At the PBEsol on HSE06+D3(BJ) geometries level, an O vacancy (charge +1; spin moment 1 μB; 3.2 Å into the amorphous HfO2 from the interface; nearest its centre are Hf at 1.9 Å, Hf at 2.0 Å and O at 2.4 Å) in a stack of a-HfO₂/1L-WS₂ heterostructure (remark: atoms' shifts narrowly missed their lab check; one small model of the interface) shows an initial-state Hf 4f binding-energy shift caused by the defect (one atom 1.9 Å from the defect's centre) of 0.48 eV, an initial-state Hf 4f binding-energy shift caused by the defect (one atom 2.0 Å from the defect's centre) of 0.49 eV, an initial-state O 1s binding-energy shift caused by the defect (mean over 2 atoms 2.4 Å from the defect's centre) of 0.51 eV, an initial-state O 1s binding-energy shift caused by the defect (one atom 2.5 Å from the defect's centre) of 0.36 eV, an initial-state Hf 4f binding-energy shift caused by the defect (one atom 2.6 Å from the defect's centre) of 0.07 eV and an initial-state O 1s binding-energy shift caused by the defect (mean over 3 atoms 2.8 Å from the defect's centre) of 0.27 eV.

According to RPBE//rev-vdW-DF2, AlCl₃ on Al/Ir-terminated IrAl(110) with 3.9 preadsorbed Al atoms/nm² (slab cell with a surface area of 1.02 nm²) (remark: the same calculation in rev-vdW-DF2 missed its lab check on clean surfaces; it may split as it lands) has an adsorption energy (negative if bound) of -1.58 eV and a change in adsorption energy from the clean surface (positive if weaker) of -0.50 eV.

At the rev-vdW-DF2//r2SCAN+rVV10 level, the ligand transfer F* + BBr3 → Br* + BFBr2, which hands Br to a top Zr atom (originally bonded to 5 F and 3 O) on fluorinated (1̄11) facet of m-ZrO₂ carrying 18.0 F per square nanometre (1.33 nm² slab cell) (remark: r2SCAN+rVV10 missed its lab check on barriers; a higher saddle may lie on the way; includes a rearrangement after desorption; the starting site has a lower form; the surface is metastable, as it has a lower form) shows an overall barrier (largest rise from any state to a later one, desorption included) of 0.51 eV.

At the DFT-r2SCAN level, Si (Fd-3m) with Cd on 3.12% of the Si sites (1.5×10²¹ cm⁻³) (periodic array of neutral dopants, at the undoped r2SCAN lattice, site symmetry -43m) (remark: not checked against measurements) shows a mean nearest-neighbor distance of Cd of 2.520 Å, a displacement of Cd from the lattice site of 0.00 Å and a mean nearest-neighbor distance of the replaced atom in the undoped host of 2.357 Å.

At the B3LYP-D4/C-PCM level, the third transition state in the aqueous oxidation of the Si-Ge bond of SiH(GeH3)(OH)-GeH3 (a cluster model of SiGe) by H2SO5 (3 further explicit waters, etchant at 1 mol/L, its parts already together, multistep oxidation; at this point: Si-O forms, Ge-O forms, Si-Ge breaks, O-O breaks and H transfer) shows a Si-Ge distance (bond to the leaving group) of 2.493 Å, a magnitude of the imaginary frequency of 491 cm-1, a Si-O distance (forming bond) of 2.862 Å and an angle between the forming bond and the bond to the leaving group of 107 degrees.

According to PBE0-D3(BJ)//ωB97X-D3(BJ), the reactant complex of the gas-phase protolysis TaH3Cp2 + HBr → TaH3CpBr + CpH (calculated as a singlet) (remark: not checked against measurements) has an enthalpy at 298 K relative to the separated reactants of -37.6 kJ/mol.

According to r2SCAN+rVV10, the band of the symmetric N-H stretch of hydrogen-bonded NH2 bonded to Si (one mode per cell) at the reacting site before the step N-H* + Hf(NMe2)4 → N-Hf(NMe2)3* + HNMe2 on amorphous Si₃N₄ surface terminated with 4.3 NH₂ and 4.3 NH groups per nm² (1.2 nm² per periodic cell) (remark: one small patch, and a learned potential made the glass) has a mean length of the stretching bonds of 1.008 Å, a Cartesian force constant between the bond's two atoms (along the bond) of 42.7 eV/Å² and a hydrogen-bond length from H to N of 2.13 Å.

According to DFT-HSE06, interstitial Mg in diamond cubic Si (space group Fd-3m) (charge +1, spin 1/2, about Td symmetry, nucleus: Si with 4 Si at 2.36 Å, 4.73 Å from the atom with the most spin, mean of 4 alike) (remark: probably depends on the cell's size; sensitive to the k-mesh; the isotropic part lacks core polarization) has a principal ²⁹Si hyperfine value (smallest in size) of -24.7 MHz, a principal ²⁹Si hyperfine value (middle in size) of -24.7 MHz and a principal ²⁹Si hyperfine value (largest in size) of -25.8 MHz.

According to transition-state theory on ωB97M-V//r2SCAN+rVV10, the reaction O-H* + Ta(NMe2)5 → O-Ta(NMe2)4* + HNMe2 (first ligand exchange) on hydroxyl-covered (0001) face of hexagonal La₂O₃ with an areal density of 10.0 OH nm⁻² (in-plane supercell area 1.20 nm²) (remark: r2SCAN+rVV10 missed its lab check on barriers) has a log10 of the rate constant of crossing the barrier in s⁻¹ (from the adsorbed state, 100 °C) of 9.4, a log10 of the rate constant of crossing the barrier in s⁻¹ (from the adsorbed state, 200 °C) of 10.1, a log10 of the rate constant of crossing the barrier in s⁻¹ (from the adsorbed state, 300 °C) of 10.6 and a log10 of the rate constant of crossing the barrier in s⁻¹ (from the adsorbed state, 400 °C) of 10.9.

According to HISS, Y on the In site (Y(In)) in cubic indium oxide (In site with 6 O ligands, mean bond length 2.19 Å, net spin moment 1 μB when the charge is +1 and 0 μB when it is 0) (remark: such values missed their lab check) has a vertical emission energy if radiative (electron capture at charge +1) of 1.52 eV.

According to RPBE//rev-vdW-DF2, the reaction CHCCH* → CHC* + CH* on Hf/N-terminated HfN(100) (remark: not checked against measurements) has a reaction energy (each species adsorbed separately) of 1.54 eV.

According to collision-limit rate theory on ωB97M-V//ωB97X-D3(BJ), the gas-phase ligand exchange TaH3Cl2 + AlH3 → TaH4Cl + AlH2Cl (remark: not checked against measurements; no saddle was found, and the real rate may be far lower; the pair may be trapped as a complex) has a log10 of an upper bound on the rate constant in cm³ molecule⁻¹ s⁻¹ (100 °C, high-pressure limit) of -14.0, a log10 of an upper bound on the rate constant in cm³ molecule⁻¹ s⁻¹ (200 °C, high-pressure limit) of -12.8, a log10 of an upper bound on the rate constant in cm³ molecule⁻¹ s⁻¹ (300 °C, high-pressure limit) of -11.9 and a log10 of an upper bound on the rate constant in cm³ molecule⁻¹ s⁻¹ (400 °C, high-pressure limit) of -11.4.

According to DFT-r2SCAN, a Zn atom (bonded to 4 O; 3.52 Å from the defect) (the higher in coupling of 2 such) at interstitial H (charge -1; as a hydroxyl; nearest metals Zn at 2.2 Å, Zn at 2.4 Å, Zn at 2.5 Å, Zn at 2.5 Å and Zn at 2.6 Å) in amorphous ternary oxide containing indium and zinc in a mole ratio of 1 to 3 (remark: such values missed their lab check; a learned potential made the glass; it may ionize in a larger cell; metals trap two of the electrons, and in HSE06 such forms are almost never as stable as charge +1) has a quadrupole coupling C_Q of ⁶⁷Zn of 15.6 MHz and a field-gradient asymmetry η of 0.41.

At the HSE06 on r2SCAN geometries level, an H atom (of a hydroxyl; nearest O at 0.973 and 1.97 Å; its O has Zn at 1.88 Å (which has 4 O), Zn at 1.90 Å (3 O)) at interstitial H (charge -1; as a hydroxyl; nearest metals Zn at 2.4 Å, Zn at 2.4 Å, Ga at 2.5 Å, Zn at 2.9 Å and Zn at 3.1 Å) in amorphous ternary oxide containing gallium and zinc in a mole ratio of 1 to 2 (remark: such values missed their lab check, which had only other elements; a learned potential made the glass; metals trap two of the electrons, and in HSE06 such forms are almost never as stable as charge +1; includes a lasting rearrangement of the glass) shows a quadrupole coupling C_Q of ²H of 0.267 MHz and a field-gradient asymmetry η of 0.05.

According to PBE0-D3(BJ)/SMD//B3LYP-D4 with no outer waters, the aqueous conversion of [Ru(C2O4)(OH)(H2O)3]⁻ (octahedral, singlet, ligand bound by 2 carboxyl O) to [Ru(C2O4)(OH)(H2O)4]⁻ (octahedral, singlet, ligand bound by 1 carboxyl O) (balanced by liquid water; ligand, in any protonation state: oxalate) (remark: not checked against measurements) has a standard Gibbs energy change at 25 °C of 28.8 kJ/mol.

At the ωB97M-V/C-PCM//B3LYP-D4 level, the aqueous cleavage of the Si-Ge bond of Si(GeH3)(OH)F-GeH3 (a cluster model of SiGe) by HF2⁻ (3 further explicit waters, etchant at 1 mol/L, associative path) (remark: this method missed its lab check) shows a Gibbs energy of the reactant complex relative to the separated reactants (25 °C) of 21.7 kJ/mol, a Gibbs energy of the first transition state relative to the separated reactants (Si-F forms, 25 °C) of 27.1 kJ/mol, a Gibbs energy of the first intermediate relative to the separated reactants (adduct, 25 °C) of 5.2 kJ/mol, a Gibbs energy of the second intermediate relative to the separated reactants (with the bond broken and a new group on the center, 25 °C) of 20.9 kJ/mol, a Gibbs energy of the third transition state relative to the separated reactants (H transfer, 25 °C) of 24.7 kJ/mol and a Gibbs energy of the product complex relative to the separated reactants (25 °C) of -110.8 kJ/mol.